Computed values

[PBEsol ΔSCF on r²SCAN geometries] monoclinic HfO2 (P21/c), Al on Hf's site next to Lu on Hf's site, charge -2, atom: Al with 6 O at 1.86 to 2.11 Å, part of the defect (remark: such values missed their lab check, which had only other elements): ΔEB(Al 2p) relative to Al_Hf (q = -1) = -0.35 eV